Simulation summary

According to RPBE//rev-vdW-DF2, the reaction cyclo[C(CHCH2)CH(O)CHCHCHCH]* → cyclo[C(CHCH)CH(O)CHCHCHCH]* + H* on Ru(10-15) has an activation barrier from the adsorbed reactant of 1.15 eV. At the rev-vdW-DF2 level, the reaction Mo(C6H6)2* → Mo(cyclo[CCHCHCHCHCH])(C6H6)* + H* on Mo(110) precovered with 4.6 NH per nm² (1.75 nm² of surface per periodic cell) (remark: this method missed its lab check on clean surfaces' barriers) shows an activation barrier from the adsorbed reactant of 0.89 eV and an energy of the transition state less that on the clean surface, both relative to the gas of 0.79 eV. According to r2SCAN+rVV10//rev-vdW-DF2, Rh(211): Rh(C₂H₄)₂(acac)* -> Rh(C₂H₄)₂* + acac* (acac: acetylacetonate) (remark: the same calculation in rev-vdW-DF2 missed its lab check; the slab's lower magnetic state isn't used) has an activation barrier from the adsorbed reactant of 0.53 eV and an energy of the transition state relative to the gas-phase reactant of -2.85 eV.